1. monoclinic ZrO$_{2}$ (010), 5.2 Å film: DFT-LDA (remark: doubtful: the cell's symmetry or starting geometry may have kept it from a lower structure) ionization potential 4.02 eV
2. Cs2MgCdBr6 [P-3m1], (10-10) surface, 6.6 Å film: DFT-LDA ionization potential 6.01 eV
3. w-BN [P63mc, no. 186], Zn at the B position, 1 in 18: PBEsol0 (remark: doubtful) cell spin magnetic moment 0.500 μB, maximum local spin moment 0.094 μB
4. Cs$_{2}$SiCl$_{2}$F$_{4}$ [I4/mmm]: DFT-LDA (remark: doubtful: the cell and its end members may not have kept one structure) formation energy referenced to the Fm$\bar{3}$m phases of Cs$_{2}$SiF$_{6}$ and Cs$_{2}$SiCl$_{6}$ 11.37 meV atom⁻¹
5. ordered Sn$_{0.5}$Ge$_{0.5}$HfO$_{3}$, two-dimensional structure: r²SCAN (remark: doubtful) ionization potential 6.24 eV
6. fcc Co (110), 5.0 Å film: GGA-PBE DOS within ~0.2 eV of E$_{F}$ 1.223 states/eV per atom, DOS spin polarization near E$_{F}$ -71.44 %, maximum local spin moment 1.861 μB
7. Si$_{3}$Ge$_{2}$Sn (11$\bar{2}$0) [P3m1], 8.1 Å film, hydrogen-capped: HSE theoretical smallest direct gap 1.826 eV
8. chalcopyrite AgGaSe2 [I-42d], (110) surface, 8.4 Å film: vdW-DF-C09 ionization potential 5.82 eV